First-principles data

a-InGaZnO4 (cooling rate 3 K/ps), O atom (neighbours Ga at 1.81 Å (which has 4 O), Zn at 1.95 Å (4 O), In at 2.19 Å (6 O); H at 2.20 Å; 2.2 Å from the defect) at interstitial H (charge 0; as H on metal; nearest metals Zn at 1.7 Å, Ga at 2.1 Å, Zn at 2.8 Å, Ga at 3.2 Å and In at 3.4 Å) by HSE06 on r²SCAN geometries (remark: a learned potential made the glass; this form is never the stable one in HSE06) -> oxygen-17 isotropic hyperfine coupling (HFC) -30.7 MHz, ¹⁷O hyperfine principal value (smallest in magnitude) -13.3 MHz, principal ¹⁷O hyperfine coupling constant of intermediate magnitude -13.4 MHz, ¹⁷O hyperfine principal value (largest in magnitude) -65.3 MHz